DFT results

We ran r2SCAN+rVV10 with HSE06 band edges on P-3m1 Ba3MgNb2O9(11-20) on F-43m GaAs(110) and found that its valence band offset of Ba3MgNb2O9 with respect to GaAs is -3.56 eV and its conduction band offset of Ba3MgNb2O9 with respect to GaAs is -0.61 eV.
We ran r2SCAN with HSE06 band edges on the LaIr5/GaN(0001) metal-semiconductor junction (remark: this method failed its lab check) and found that its barrier height Φ_Bn is -0.42 eV and its barrier height Φ_Bp is 3.57 eV.
When Co(10-10)/single-layer GaSe is calculated with r2SCAN+rVV10, the unrelaxed interfacial cleavage energy is 0.815 J m⁻², the interlayer distance is 2.264 Å, the WF of the contact is 4.836 eV and the sheet-induced vacuum level shift is -0.731 eV.
We ran r2SCAN with HSE06 band edges on the Ni3B/AlGaAs2(001) metal-semiconductor junction (remark: this method failed its lab check) and found that its barrier height Φ_Bn is 0.91 eV and its barrier height Φ_Bp is 0.83 eV.
We ran r2SCAN+rVV10 on Pm-3m ScPd3(110) on Pm-3m Rb3AuO(110) and found that its shortest interatomic distance across the interface is 1.88 Å and its interface dipole potential step ΔV is 3.00 eV.
When GdTaO4(001) on top of CaCN2(01-12) is calculated with r2SCAN+rVV10, the ideal work of separation (W_sep) is 1.09 J m⁻², the shortest interatomic distance across the interface is 2.31 Å and the interface dipole potential step ΔV is 0.56 eV.
When ε-GaSe(0001) on top of AlP(111)A is calculated with r2SCAN+rVV10, the ideal work of separation (W_sep) is 0.44 J m⁻², the shortest interatomic distance across the interface is 2.78 Å and the interface dipole potential step ΔV is -0.59 eV.
When the β-(AlxGa1−x)2O3 (x = 0.125)–β-Al1.25In0.25Ga0.5O3 heterointerface, pseudomorphic on β-Al0.25Ga1.75O3(010) is calculated with a dielectric-dependent hybrid with spin–orbit coupling (remark: this method failed a lab check: barrier for holes), the valence band offset of β-Al0.25Ga1.75O3 with respect to β-Al1.25In0.25Ga0.5O3 is 0.161 eV.